Calculated properties

We ran HSE06 on r²SCAN+rVV10 geometries on m-HfO2 (space group P21/c) with substitutional La at 12.5% and Ge at 6.25% of cation sites plus charge-compensating vacancies at 3.12% of O sites (stress-free, one quasi-random Hf26La4Ge2O62 cell) (remark: not checked against measurements; the monoclinic phase is strongly distorted) and found that its calculated E_gap (counting any defect levels) is 5.09 eV.
We ran HSE06 on wurtzite ZnO doped with La (8.33% of cation sites), charge-compensated by cation vacancies (4.17% of cation sites) (stress-free, one quasi-random Zn42La4O48 cell, single domain) (remark: the same calculation in r2SCAN+rVV10 missed its lab check) and found that its piezoelectric charge coefficient (d33) is 9.4 pm/V, its piezoelectric charge coefficient (d31) is -4.4 pm/V, its piezoelectric charge coefficient (d15) is -6.0 pm/V and its d33,f of a substrate-clamped film along the c axis is 5.53 pm/V.
We ran HSE06 (partly with r²SCAN force constants) + T-matrix and Boltzmann transport on B incorporated on the As sublattice in ZB InAs (charge -2, no free-carrier scattering, 1e20 defects/cm³) (remark: the same calculation in r2SCAN missed its lab check on dopants that give free carriers; the defect's scattering is probably a little low) and found that its lattice thermal conductivity at room temperature with defect scattering from force-constant changes only is 21.5 W/(m·K).
We ran B2GP-PLYP-D3(BJ)//ωB97X-D3(BJ) on the gas-phase dissociative ionization e⁻ + GaCl2(dmp) → GaCl(dmp)⁺ + Cl + 2 e⁻ (dmp: 3-dimethylaminopropyl) (remark: not checked against measurements) and found that its thermochemical reaction threshold ΔE(0 K) is 10.17 eV.